Q: What does r²SCAN+rVV10 give for MoO2Cl2 adsorbed on a full inhibitor layer of butanethiol (bound by BuSH → C4H9S* + ½ H2; 5.7 per nm²) on Ru(0001), with a quarter layer of O in hcp hollows (2×2) (1.76 nm² cell)?
A: The shortest oxygen–hydrogen distance, from the molecule to an inhibitor is 2.40 angstrom, the h(Mo) of the precursor above the uppermost heavy atom of the unperturbed layer is 2.1 angstrom and the net Bader charge of the adsorbed molecule is -0.34 e.

Q: What does rev-vdW-DF2//r²SCAN+rVV10 give for the reaction N-H* + Ru(tmm)(CO)3 → N-Ru(CO)3(tmm·H)* (Ru(tmm)(CO)3 = tricarbonyl(trimethylenemethane)ruthenium) at a full inhibitor layer of phenol (bound by phenol → C6H5O* + H*; 1.7 per nm²) on amorphous Si3N4 with 4.3 NH2 and 4.3 NH per nm² (1.16 nm² cell) (remark: not checked against measurements; its edge-sharing tetrahedra may be unusually reactive; one patch of a glass that a learned potential made; the slab has a lower form)?
A: The reaction energy from the separated reactants to the adsorbed products is 0.38 eV.

Task: estimate the transition-state theory on rev-vdW-DF2//r²SCAN+rVV10 result for bis(acetylacetonato)dioxomolybdenum adsorbed on a full inhibitor layer of aniline (bound by aniline → C6H6N* + ½ H2; 2.7 per nm²) on clean W(110) (1.48 nm² cell, gas at 10 Pa) (remark: not checked against measurements; with estimated vibrations).
Answer: log10(equilibrium coverage) of the molecularly adsorbed species at 250 °C, as a fraction of sites and with reactions neglected 0.0

Q: What does HSE06-D3(BJ)//r²SCAN+rVV10 give for the reaction MoCp2H2 → MoH(C5H5)2* + H* (MoCp2H2 = bis(cyclopentadienyl)dihydridomolybdenum) on amorphous HfO2 with 6.7 OH per 100 Å² of surface (1.19 nm² cell) (remark: not checked against measurements; one patch of a glass that a learned potential made)?
A: The reaction energy from the separated reactants to the adsorbed products is 0.09 eV.

Q: What does transition-state theory on HSE06-D3(BJ)//r²SCAN+rVV10 give for the reaction MoH2(C5H5)* + H2 → MoH3* + CpH on hydroxylated monoclinic ZrO2(-111), with 4.5 bridging OH per nm², carrying the product of O-H* + MoCp2H2 → O-MoH2(C5H5)* + CpH (1.33 nm² cell, gas at 10 Pa) (remark: not checked against measurements; its electronic state is in doubt)?
A: The −k_B d ln k_des/d(1/T) of the gaseous product at 250 °C is 1.45 eV and the log10 of the desorption rate constant of the gaseous product in s⁻¹ at 250 °C is 4.1.

Task: estimate the transition-state theory on optB88-vdW//r²SCAN+rVV10 result for the reaction [C4H9S]* + Ru(tmm)(CO)3 → [C4H9S]Ru(tmm)(CO)2* + CO (Ru(tmm)(CO)3 = tricarbonyl(trimethylenemethane)ruthenium) at a full inhibitor layer of diethyl sulfide (bound by Et2S → C4H9S* + ½ H2; 2.7 per nm²) on bare Cu(111) (1.48 nm² cell, gas at 10 Pa) (remark: not checked against measurements; an unconfirmed saddle; the separated products may be too high; with estimated vibrations).
Answer: log10(net TOF / s⁻¹) at 150 °C, without competing reactions -14.1, log10(net TOF / s⁻¹) at 250 °C, without competing reactions -11.6 and log10(net TOF / s⁻¹) at 350 °C, without competing reactions -9.9

Task: estimate the transition-state theory on r²SCAN+rVV10 result for the reaction InCp → C5H4In* + H* (by C-H scission; InCp = (cyclopentadienyl)indium) at a full inhibitor layer of butanethiol (bound by BuSH → C4H9S* + ½ H2; 5.9 per nm²) on clean Mo(110) (1.54 nm² cell, gas at 10 Pa) (remark: not checked against measurements; from a constrained structure, not a true saddle; the inhibitors move aside, over an unknown barrier; the top may be a constrained point on the way into the layer; with estimated vibrations).
Answer: log10(net TOF / s⁻¹) at 150 °C, without competing reactions -33.9, log10(net TOF / s⁻¹) at 250 °C, without competing reactions -27.5 and log10(net TOF / s⁻¹) at 350 °C, without competing reactions -23.1

Q: What does transition-state theory on optB88-vdW//r²SCAN+rVV10 give for the reaction [C6H6N]* + SiH3(NSi2H6) → NSi2H6* + [C6H6N]SiH3* at a full inhibitor layer of aniline (bound by aniline → C6H6N* + ½ H2; 4.5 per nm²), less one molecule per cell, on pristine (100) surface of TiN (1.78 nm² cell, gas at 10 Pa) (remark: not checked against measurements; an unconfirmed saddle; the product can fall back, so it assumes a further step that takes 1 s; with estimated vibrations)?
A: The log10(net TOF / s⁻¹) at 150 °C, without competing reactions is -16.0, the log10(net TOF / s⁻¹) at 250 °C, without competing reactions is -16.0 and the log10(net TOF / s⁻¹) at 350 °C, without competing reactions is -15.9.

Q: What does optB88-vdW//r²SCAN+rVV10 give for the reaction Ru(chd)(CO)2* + H2 → Ru(chd)(CO)2(H2) (which leaves the surface) on AlN(0001), with NH2 on three in four of the top Al atoms and NH3 on the rest, carrying the product of Ru(chd)(CO)3 → Ru(chd)(CO)2* + CO (1.00 nm² cell) (remark: not checked against measurements; the gaseous product is hardly bound there; the polar slab has an unscreened field; the surface rearranged as it relaxed)?
A: The reaction energy from the separated reactants to the adsorbed products is -0.14 eV.

Task: estimate the r²SCAN+rVV10 result for MoCl5 adsorbed on a full inhibitor layer of (dimethylamino)trimethylsilane (bound by SiMe3(NMe2) → SiC5H14N* + ½ H2; 0.9 per nm²) on bare NiSi(010), in the setting Pnma, whose b is the shortest axis (1.13 nm² cell) (remark: not checked against measurements; includes a rearrangement of the surface; the slab has a lower form).
Answer: E_ads of the molecule (negative = bound) -4.07 eV

Task: estimate the transition-state theory on optB88-vdW//r²SCAN+rVV10 result for the reaction Si(nPr)(OMe)3 → Si(nPr)(OMe)2* + OMe* (Si(nPr)(OMe)3 = trimethoxy(propyl)silane) on clean Co(0001) (1.47 nm² cell, gas at 10 Pa) (remark: r2SCAN+rVV10 missed its lab check on sticking probabilities; a higher saddle may lie on the way; a lower path may exist; the product can fall back, so it assumes a further step that takes 1 s).
Answer: log10(net TOF / s⁻¹) at 150 °C, without competing reactions -1.3, log10(net TOF / s⁻¹) at 250 °C, without competing reactions -4.1, log10(net TOF / s⁻¹) at 350 °C, without competing reactions -6.0 and log10(net TOF / s⁻¹) at 450 °C, without competing reactions -7.3

Q: What does transition-state theory on optB88-vdW//r²SCAN+rVV10 give for the reaction MoO2Cl2 → MoO2Cl* + Cl* at a full inhibitor layer of (dimethylamino)trimethylsilane (bound by SiMe3(NMe2) + H* → SiC3H9* + C2H7N; 2.8 per nm²), less one molecule per cell, on hydroxyl-covered wurtzite ZnO(0001) (bridging OH coverage 5.6 nm⁻²) (1.44 nm² cell, gas at 10 Pa) (remark: not checked against measurements; the polar slab has an unscreened field; with estimated vibrations)?
A: The activation energy of the reaction from the adsorbed state, from the local Arrhenius slope at 400 °C is 0.50 eV, the log10(k/s⁻¹) from the adsorbed state at 400 °C is 9.5, the common logarithm of the rate coefficient for the reverse process (per second) at 400 °C is 6.9 and the log10 of the forward rate per site in s⁻¹ at 400 °C, ignoring the reverse reaction is 4.2.

Q: What does optB88-vdW//r²SCAN+rVV10 give for the reaction O-H* + HfCp2Me2 → O-Hf(C5H5)2Me* + CH4 (HfCp2Me2 = bis(cyclopentadienyl)dimethylhafnium) on w-CoO(0001) with a bridging OH density of 5.7 × 10¹⁴ cm⁻² (Co native oxide model) (1.40 nm² cell) (remark: r2SCAN+rVV10 missed its lab check on barriers; an approximate top, which may be no true saddle; the saddle covers only part of the step; this method nearly closes the oxide's gap)?
A: The E_TS − E_IS, with the adsorbed state as initial state (IS) is 0.39 eV and the energy of the transition state with respect to the separated reactants is -0.48 eV.

Q: What does r²SCAN+rVV10 give for the reaction O-[C3H9Si]* + NiCp2 → O-Ni(C5H5)* + [C3H9Si]C5H5 (NiCp2 = bis(cyclopentadienyl)nickel) at a full inhibitor layer of (dimethylamino)trimethylsilane (bound by SiMe3(NMe2) + H* → SiC3H9* + C2H7N; 0.7 per nm²) on methylated amorphous SiO2 (a model of SiOCH), with 2.8 Si-CH3 and 1.4 OH per nm² (1.45 nm² cell) (remark: not checked against measurements; an unconfirmed saddle; its electronic state is in doubt; one patch of a glass that a learned potential made; the slab may have a lower form)?
A: The energy of the transition state with respect to the separated reactants is 2.24 eV and the E_TS − E_IS, with the adsorbed state as initial state (IS) is 2.82 eV.

Q: What does rev-vdW-DF2//r²SCAN+rVV10 give for the reaction Hf(OiPr)4 → C12H27HfO4* + H* (by C-H scission; Hf(OiPr)4 = tetraisopropoxohafnium) on bare Pt(111) (1.67 nm² cell) (remark: not checked against measurements; its electronic state is in doubt)?
A: The reaction energy from the separated reactants to the adsorbed products, with the surface annealed is -2.42 eV.

Task: estimate the transition-state theory on optB88-vdW//r²SCAN+rVV10 result for the reaction O-H* + CoCp2 → O-Co(C5H5)* + CpH (CoCp2 = bis(cyclopentadienyl)cobalt) on disordered RuO2 layer on Ru(0001), with 3.8 OH per nm² (a model of ruthenium's native oxide) (1.57 nm² cell, gas at 10 Pa) (remark: r2SCAN+rVV10 missed its lab check on sticking probabilities; an upper limit; crowded by its periodic images; its electronic state is in doubt; one patch of a glass that a learned potential made; the adsorbed molecule is an ion).
Answer: log10(net TOF / s⁻¹) at 150 °C, without competing reactions -9.0, log10(net TOF / s⁻¹) at 250 °C, without competing reactions -4.8, log10(net TOF / s⁻¹) at 350 °C, without competing reactions -1.9 and log10(net TOF / s⁻¹) at 450 °C, without competing reactions 0.1

Q: What does transition-state theory on r²SCAN+rVV10 give for the reaction O-H* + Hf(MeCp)2Me(OMe) → O-Hf(MeCp)2(OMe)* + CH4 (Hf(MeCp)2Me(OMe) = methoxo(methyl)bis(methylcyclopentadienyl)hafnium) on (2×1)-reconstructed Si(100) with each dimer capped by one OH and one H (OH groups all on the same side of the row) (1.18 nm² cell, gas at 10 Pa) (remark: this method missed its lab check on sticking probabilities; with estimated vibrations)?
A: The log10(net TOF / s⁻¹) at 150 °C, without competing reactions is -0.6, the log10(net TOF / s⁻¹) at 250 °C, without competing reactions is -1.6, the log10(net TOF / s⁻¹) at 350 °C, without competing reactions is -2.2 and the log10(net TOF / s⁻¹) at 450 °C, without competing reactions is -2.7.

Task: estimate the optB88-vdW//r²SCAN+rVV10 result for the reaction MoOF3* + H2 → MoHF3(OH)* on Cu2O(100) with 5.6 bridging OH per nm² (a model of copper's native oxide), carrying the product of O-H* + MoOF4 → O-MoOF3* + HF (1.43 nm² cell) (remark: not checked against measurements; the precursor's own reaction is doubtful).
Answer: E_TS − E_IS, with the adsorbed state as initial state (IS) 1.67 eV, energy of the transition state with respect to the separated reactants 1.57 eV and reaction energy from the separated reactants to the adsorbed products 1.12 eV

Task: estimate the r²SCAN+rVV10 result for the reaction Ru(CO)3(dmbd·H)* + H2 → Ru(CO)2(dmbd·H)(H2)* + CO on amorphous WO3 with 4.1 OH per nm² (a model of tungsten's native oxide), carrying the product of O-H* + Ru(dmbd)(CO)3 → O-Ru(CO)3(dmbd·H)* (1.46 nm² cell) (remark: one patch of a glass that a learned potential made; the saddle may be that of another motion).
Answer: q_B(reacting Ru, TS) from Bader charge analysis 0.96 e and q_B(reacting C, TS) from Bader charge analysis 1.20 e

Task: estimate the transition-state theory on optB88-vdW//r²SCAN+rVV10 result for tricarbonyl(trimethylenemethane)ruthenium adsorbed on a full inhibitor layer of (dimethylamino)trimethylsilane (bound by SiMe3(NMe2) → SiC5H14N* + H*; 2.7 per nm²), less one molecule per cell, on unpassivated (111)-oriented CoSi2 with a terminal Si-Co-Si trilayer (1.10 nm² cell, gas at 10 Pa) (remark: not checked against measurements; with estimated vibrations).
Answer: log10(equilibrium coverage) of the molecularly adsorbed species at 250 °C, as a fraction of sites and with reactions neglected -5.1

Task: estimate the optB88-vdW//r²SCAN+rVV10 result for the reaction SiMe3(NMe2) → SiMe3* + NMe2* (SiMe3(NMe2) = (dimethylamino)trimethylsilane) on bare β-Mo2N(001) (1.44 nm² cell) (remark: r2SCAN+rVV10 missed its lab check on barriers; its electronic state is in doubt; r2SCAN+rVV10's magnetism here may be an artefact; the path was followed in a higher electronic state; the slab has a lower form).
Answer: E_TS − E_IS, with the adsorbed state as initial state (IS) 1.05 eV and energy of the transition state with respect to the separated reactants -0.39 eV

Task: estimate the transition-state theory on rev-vdW-DF2//r²SCAN+rVV10 result for the reaction RuCp2 → Ru(C5H5)* + C5H5* (RuCp2 = bis(cyclopentadienyl)ruthenium) on bare Ir(111) (1.02 nm² cell, gas at 10 Pa) (remark: this method missed its lab check on sticking probabilities; crowded by its periodic images; from a constrained structure, not a true saddle; the adsorbed molecule has a nearly broken bond; with estimated vibrations).
Answer: log10(k/s⁻¹) from the adsorbed state at 250 °C -1.4

Task: estimate the r²SCAN+rVV10 result for the reaction [C2H3O2]* + HfCl4 → Cl* + [C2H3O2]HfCl3* at a full inhibitor layer of acetic acid (bound by AcOH → C2H3O2* + ½ H2; 5.2 per nm²) on clean c-TaN(100), distorted (1.54 nm² cell) (remark: not checked against measurements; its electronic state is in doubt; the ideal slab's distortion is peculiar to this cell).
Answer: E_TS − E_IS, with the adsorbed state as initial state (IS) 0.82 eV

Task: estimate the RPBE//r²SCAN+rVV10 result for the reaction MoOCl4 → MoCl4* + O* on pristine (110) surface of NiAl (0.92 nm² cell) (remark: r2SCAN+rVV10 missed its lab check on barriers; a higher saddle may lie on the way).
Answer: E_TS − E_IS, with the adsorbed state as initial state (IS) 0.49 eV and energy of the transition state with respect to the separated reactants -0.70 eV

Task: estimate the transition-state theory on ωB97M-V//r²SCAN+rVV10 result for trimethylindium adsorbed on a full inhibitor layer of aniline (bound by aniline + OH* → C6H6N* + H2O; 4.5 per nm²), less one molecule per cell, on amorphous Al2O3 with 7.2 OH per 100 Å² of surface (1.11 nm² cell) (remark: not checked against measurements; one patch of a glass that a learned potential made; the slab has a lower form; with estimated vibrations).
Answer: activation energy of non-dissociative desorption at 250 °C (Arrhenius) 1.20 eV, common logarithm of k_des in s⁻¹ for the molecularly adsorbed species leaving intact at 150 °C 6.2, common logarithm of k_des in s⁻¹ for the molecularly adsorbed species leaving intact at 250 °C 8.9 and common logarithm of k_des in s⁻¹ for the molecularly adsorbed species leaving intact at 350 °C 10.8